Calculated properties

SCAN gives manganese(II) oxide (space group P6<sub>3</sub>mc) (remark: not the ground state) a magnetic moment of 2.50 μB/atom.
HSE06 hybrid DFT gives hexagonal DyAg3Ga2 (space group P6/mmm) (lattice parameters set to DyCu3Ga2 values) a magnetic moment of 0.77 μB/atom.